When an O atom (bonded to 2 In and 2 Zn; 3.97 Å from the defect) at interstitial H (charge +1; as a hydroxyl; nearest metals In at 2.6 Å, In at 2.7 Å, In at 2.8 Å, Zn at 3.0 Å and In at 3.1 Å) in amorphous In-Zn-O with In:Zn = 1:1 is calculated with r2SCAN (remark: not checked against measurements; a learned potential made the glass; without the cell's charged background, about 0.2 eV higher per unit of positive charge; with the core hole its sign may differ), the O 1s binding energy shift in the initial-state approximation, relative to the O mean in the pristine film is -0.18 eV and the O 1s binding energy shift in the initial-state approximation, relative to the same atom without the defect is 0.12 eV.
When an O atom (bonded to 3 Zn; 3.91 Å from the defect) at an O vacancy holding one H (charge -1; as H on metal; the missing O was bonded to 1 Ga and 2 Zn; nearest metals Ga at 1.5 Å, Zn at 1.5 Å, Zn at 1.9 Å, Zn at 3.1 Å and Zn at 3.2 Å) in amorphous Ga-Zn-O with Ga:Zn = 1:5 is calculated with r2SCAN (remark: not checked against measurements; a learned potential made the glass; it may ionize in a larger cell; metals trap two of the electrons, and in HSE06 such forms are almost never as stable as charge +1; without the cell's charged background, about 0.2 eV higher per unit of positive charge; with the core hole its sign may differ), the O 1s binding energy shift in the initial-state approximation, relative to the O mean in the pristine film is -0.63 eV and the O 1s binding energy shift in the initial-state approximation, relative to the same atom without the defect is -0.09 eV.
When an O atom (bonded to 1 In and 2 Ga; 3.40 Å from the defect) at an O vacancy holding two H (charge +2; as one H on metal and a hydroxyl; the missing O was bonded to 3 Ga; nearest metals Ga at 1.9 Å, Ga at 2.0 Å, Ga at 2.4 Å, In at 3.3 Å and Ga at 3.3 Å) in amorphous In-Ga-O with In:Ga = 1:1 is calculated with r2SCAN (remark: not checked against measurements; a learned potential made the glass; without the cell's charged background, about 0.2 eV higher per unit of positive charge; with the core hole its sign may differ), the O 1s binding energy shift in the initial-state approximation, relative to the O mean in the pristine film is 0.19 eV and the O 1s binding energy shift in the initial-state approximation, relative to the same atom without the defect is -0.07 eV.
When an O atom (bonded to 2 In and 1 Ga; 2.79 Å from the defect) at interstitial H (charge -1; as H on metal; nearest metals In at 1.7 Å, In at 2.0 Å, In at 3.1 Å, In at 3.5 Å and Ga at 3.7 Å) in amorphous 10:1:1 indium-gallium-zinc oxide is calculated with r2SCAN (remark: not checked against measurements; a learned potential made the glass; usually not the lowest form at this charge; without the cell's charged background, about 0.2 eV higher per unit of positive charge; with the core hole its sign may differ), the O 1s binding energy shift in the initial-state approximation, relative to the O mean in the pristine film is -0.52 eV and the O 1s binding energy shift in the initial-state approximation, relative to the same atom without the defect is -0.37 eV.
We ran r2SCAN on an O atom (bonded to 4 Zn; 3.35 Å from the defect) at an O vacancy holding one H (charge +1; as H on metal; the missing O was bonded to 1 Ga and 2 Zn; nearest metals Zn at 1.8 Å, Ga at 1.8 Å, Ga at 2.8 Å, Zn at 2.9 Å and Zn at 3.4 Å) in amorphous In-Ga-Zn oxide (In:Ga:Zn = 1:3:6) (remark: not checked against measurements; a learned potential made the glass; without the cell's charged background, about 0.2 eV higher per unit of positive charge; with the core hole its sign may differ) and found that its O 1s binding energy shift in the initial-state approximation, relative to the O mean in the pristine film is 0.06 eV and its O 1s binding energy shift in the initial-state approximation, relative to the same atom without the defect is -0.01 eV.
When an O atom (bonded to 1 In and 3 Zn; 2.74 Å from the defect) at interstitial H (charge -1; as H on metal; nearest metals Zn at 1.6 Å, Zn at 1.9 Å, In at 2.2 Å, Zn at 3.0 Å and In at 3.4 Å) in amorphous In-Zn-O with In:Zn = 1:2 is calculated with r2SCAN (remark: not checked against measurements; a learned potential made the glass; usually not the lowest form at this charge; without the cell's charged background, about 0.2 eV higher per unit of positive charge; with the core hole its sign may differ), the O 1s binding energy shift in the initial-state approximation, relative to the O mean in the pristine film is 0.03 eV and the O 1s binding energy shift in the initial-state approximation, relative to the same atom without the defect is -0.09 eV.
We ran r2SCAN on an O atom (bonded to 3 In and 1 Zn; 3.03 Å from the defect) at an O vacancy holding two H (charge 0; as two H on metals; the missing O was bonded to 3 In; nearest metals In at 1.8 Å, In at 2.3 Å, In at 2.4 Å, In at 3.1 Å and In at 3.3 Å) in amorphous In-Zn-O with In:Zn = 5:1 (remark: not checked against measurements; a learned potential made the glass; with the core hole its sign may differ) and found that its O 1s binding energy shift in the initial-state approximation, relative to the O mean in the pristine film is -0.16 eV and its O 1s binding energy shift in the initial-state approximation, relative to the same atom without the defect is -0.04 eV.
We ran r2SCAN on an O atom (bonded to 1 In, 1 Ga and 1 Zn; 3.48 Å from the defect) at an O vacancy holding one H (charge -1; as H on metal; the missing O was bonded to 3 Ga; nearest metals Ga at 1.5 Å, Ga at 2.1 Å, Ga at 2.4 Å, Ga at 3.7 Å and Ga at 3.8 Å) in amorphous 1:4:1 indium-gallium-zinc oxide (remark: not checked against measurements; a learned potential made the glass; metals trap two of the electrons, and in HSE06 such forms are almost never as stable as charge +1; without the cell's charged background, about 0.2 eV higher per unit of positive charge; with the core hole its sign may differ) and found that its O 1s binding energy shift in the initial-state approximation, relative to the O mean in the pristine film is -1.17 eV and its O 1s binding energy shift in the initial-state approximation, relative to the same atom without the defect is -0.07 eV.